Computed values

formula & space group & system & theory & result \\
\hline
RbTlMg$_2$F$_6$ & #123 & using the RbKMg$_2$F$_6$ cell parameters & GGA-PBEsol & avg. NN distance r$_{NN}$ 2.175 angstrom; mean bond length between the Tl site and its 12 nearest neighbours 2.852 angstrom \\
InSe & - & 2D form, strained +0.75% along both in-plane axes & GGA-PBEsol & avg. NN distance r$_{NN}$ 2.648 angstrom; thickness between the outermost atoms 5.314 angstrom; shortest In nearest-neighbour distance 2.648 angstrom; first-shell In bond distance (max.) 2.777 angstrom \\
ordered Hf$_{0.25}$Ti$_{0.75}$Si$_{0.5}$Ge$_{0.5}$ & #6 & -3.6% uniaxial deformation along [100], cell otherwise fixed & GGA-PBE & avg. NN distance r$_{NN}$ 2.520 angstrom; shortest Ti nearest-neighbour distance 2.523 angstrom; first-shell Ti bond distance (max.) 2.893 angstrom \\
HfZrO4 & Pc & on the lattice of HfTiO4 & GGA-PBE & avg. NN distance r$_{NN}$ 2.057 angstrom; mean bond length between the Zr site and its 6 nearest neighbours 2.133 angstrom \\
Co4HfZrSi4 & Cmmm & +2.25% shear strain between [001] and [100] & GGA-PBEsol & avg. NN distance r$_{NN}$ 2.339 angstrom; shortest Hf nearest-neighbour distance 2.861 angstrom; first-shell Hf bond distance (max.) 3.045 angstrom \\
KPbAs & #194 & using the KHgAs cell parameters & GGA-PBEsol & avg. NN distance r$_{NN}$ 2.949 angstrom; mean bond length between the Pb site and its 3 nearest neighbours 2.618 angstrom \\
Na7LiB4O10 & P1 & +2% biaxial strain in the (001) plane, other dimensions held & GGA-PBE & avg. NN distance r$_{NN}$ 1.715 angstrom; shortest Li nearest-neighbour distance 2.015 angstrom; first-shell Li bond distance (max.) 2.746 angstrom \\
Cd8SSe7 & Pm & +3% shear strain between [100] and [010] & LDA & avg. NN distance r$_{NN}$ 2.580 angstrom; shortest Cd nearest-neighbour distance 2.511 angstrom; first-shell Cd bond distance (max.) 2.620 angstrom \\
In4AlP5 & Imm2 & -2.4% biaxial strain in the (100) plane, other dimensions held & GGA-PBE & avg. NN distance r$_{NN}$ 2.456 angstrom; shortest In nearest-neighbour distance 2.520 angstrom; first-shell In bond distance (max.) 2.542 angstrom \\
CuScS2 & Pmn21 & on the lattice of CuGaS2 & GGA-PBE & avg. NN distance r$_{NN}$ 2.342 angstrom; mean bond length between the Sc site and its 4 nearest neighbours 2.547 angstrom \\
ordered WSe$_{1.5}$Te$_{0.5}$ & #44 & (010)-plane biaxial strain: -3.6%, cell clamped out of plane & PBE+D3(BJ) & avg. NN distance r$_{NN}$ 2.546 angstrom; shortest Se nearest-neighbour distance 2.515 angstrom; first-shell Se bond distance (max.) 2.527 angstrom \\
SnWTe4 & P-6m2 & +3% biaxial strain in the (0001) plane, other dimensions held & rev-vdW-DF2 & avg. NN distance r$_{NN}$ 2.931 angstrom; shortest W nearest-neighbour distance 2.780 angstrom; first-shell W bond distance (max.) 2.780 angstrom \\
In$_2$GaP$_3$ & #156 & using the In$_2$AlP$_3$ cell parameters & GGA-PBEsol & avg. NN distance r$_{NN}$ 2.448 angstrom; mean bond length between the Ga site and its 4 nearest neighbours 2.423 angstrom \\
ordered Hf$_{0.75}$Ti$_{0.25}$S$_2$ & - & 2D form, strained -1% along both in-plane axes & GGA-PBEsol & avg. NN distance r$_{NN}$ 2.472 angstrom; thickness between the outermost atoms 2.988 angstrom; shortest Hf nearest-neighbour distance 2.492 angstrom; first-shell Hf bond distance (max.) 2.532 angstrom \\
Cu3Ag3Sn2 & P4mm & -4.5% biaxial strain in the (001) plane, other dimensions held & r²SCAN & avg. NN distance r$_{NN}$ 2.661 angstrom; shortest Sn nearest-neighbour distance 2.708 angstrom; first-shell Sn bond distance (max.) 3.553 angstrom \\
LiRh & #187 & using the LiPt cell parameters & GGA-PBE & avg. NN distance r$_{NN}$ 2.642 angstrom; mean bond length between the Rh site and its 12 nearest neighbours 2.701 angstrom \\
VRh3 & Pm-3m & +2.4% uniaxial strain along [001], other dimensions held & GGA-PBEsol & avg. NN distance r$_{NN}$ 2.662 angstrom; shortest V nearest-neighbour distance 2.662 angstrom; first-shell V bond distance (max.) 2.695 angstrom \\
Pd2Au & Immm & +6.75% shear strain between [100] and [010] & GGA-PBEsol & avg. NN distance r$_{NN}$ 2.715 angstrom; shortest Au nearest-neighbour distance 2.725 angstrom; first-shell Au bond distance (max.) 2.858 angstrom \\
NaNbN$_2$ & #166 & (0001)-plane biaxial strain: +3%, cell clamped out of plane & r²SCAN & avg. NN distance r$_{NN}$ 2.243 angstrom; shortest Na nearest-neighbour distance 2.550 angstrom; first-shell Na bond distance (max.) 2.550 angstrom \\
MgTiS$_3$ & #1 & applied [100]–[010] shear of +0.75% & r²SCAN & avg. NN distance r$_{NN}$ 2.371 angstrom; shortest Mg nearest-neighbour distance 2.456 angstrom; first-shell Mg bond distance (max.) 2.658 angstrom \\
Ge$_2$BiSbS$_5$ & #160 & +1.6% uniaxial deformation along [0001], cell otherwise fixed & rev-vdW-DF2 & avg. NN distance r$_{NN}$ 2.645 angstrom; shortest S nearest-neighbour distance 2.528 angstrom; first-shell S bond distance (max.) 3.006 angstrom \\
AgCuF$_4$ & #14 & applied [001]–[010] shear of +1.2% & PBE+D3(BJ) & avg. NN distance r$_{NN}$ 1.915 angstrom; shortest F nearest-neighbour distance 1.860 angstrom \\
MoS2 & - & sheet, on the lattice of MoSe2 & GGA-PBE & avg. NN distance r$_{NN}$ 2.447 angstrom; thickness between the outermost atoms 3.045 angstrom; mean bond length between the S site and its 3 nearest neighbours 2.447 angstrom \\
TlAu$_3$S$_2$ & #12 & using the KAu$_3$S$_2$ cell parameters & r²SCAN & avg. NN distance r$_{NN}$ 2.466 angstrom; mean bond length between the Tl site and its 9 nearest neighbours 3.367 angstrom \\